First-principles data

Task: estimate the DD-RSH-CAM, as a correction to r2SCAN result for Zr3GeO8(001) (space group #121).
Answer: ionisation energy by DD-RSH-CAM 9.35 eV and electron affinity by DD-RSH-CAM 2.61 eV

Q: What does r2SCAN meta-GGA give for Y2Co3Al9(110) (space group #63) (ISPIN = 1)?
A: The work function is 4.32 eV.

Task: estimate the r2SCAN meta-GGA result for Ba2Mg3F10(100) (space group #12).
Answer: adsorption energy of CO by the try's functional -0.245 eV and length of the adsorbed CO's bond 1.125 Å

Task: estimate the r2SCAN meta-GGA result for LaAg2Al2 (space group #129).
Answer: net magnetic moment 0.00 μB per atom

Q: What does r2SCAN meta-GGA give for Pt2InSn2 (space group #194)?
A: The net magnetic moment is 0.00 μB per atom.

Task: estimate the r2SCAN meta-GGA result for Ni2Pt3 (space group #2).
Answer: bulk modulus 226 GPa

Task: estimate the r2SCAN meta-GGA result for the (001) surface of Ag2MgSiSe3S (space group Cm).
Answer: surface energy 0.32 J/m²

Task: estimate the HSE06 with spin-orbit coupling result for RbCuZrTe3 (space group #63).
Answer: band gap by HSE06 with spin-orbit coupling 0.00 eV and inversion energy by HSE06 (negative if inverted) -0.02 eV